First-principles data

Compound  Symmetry  System  Method  Result
HfSeS  #156  temperature: 300, mass of: Hf, mass: 118.7  Boltzmann equation in r2SCAN+rVV10, with Hf's mass set to 118.7  mean lattice thermal conductivity at 300 K by the Boltzmann equation in r2SCAN, with one element's mass changed 10.79 W/(m K); lattice thermal conductivity in its best direction at 300 K by the Boltzmann equation in r2SCAN, with one element's mass changed 14.90 W/(m K); lattice thermal conductivity in its worst direction at 300 K by the Boltzmann equation in r2SCAN, with one element's mass changed 2.56 W/(m K); ratio of the best direction's lattice thermal conductivity to the worst's at 300 K by the Boltzmann equation in r2SCAN, with one element's mass changed 5.82; mean lattice thermal conductivity with one isotope of each element at 300 K by the Boltzmann equation in r2SCAN, with one element's mass changed 10.89 W/(m K); mean width of the phonons, as a share of their frequency, at 300 K by the Boltzmann equation in r2SCAN, with one element's mass changed 2.58 %
rhombohedral Lu₆UO₁₂  -  -  strained cells' stresses (r2SCAN)  longitudinal modulus, as AMSET was given it 239 GPa
CuZn₂GaTe₄  #121  -  derived from AMSET without the carriers' screening of phonons (r2SCAN's bands fitted to HSE06's, with spin-orbit coupling), and from the phonons' Boltzmann equation (r2SCAN+rVV10)  peak figure of merit with holes at 600 K for the lattice scaled from 300 K 0.181
Cd₃BeS₄  #215  -  TASK  calculated band gap 3.25 eV
Mg₃SbN  #221  -  r²SCAN  volume 16.4 Å³ per atom
Ca₂MnTiO₆  #14  -  r2SCAN+U  formation energy -3.00 eV per atom
SrZr(BO₃)₂ (10-14)  #148  -  r²SCAN  surface energy 0.86 J/m²
Sr₄N₂Cl₅ (010)  #71  -  r2SCAN+rVV10  surface energy 0.45 J/m²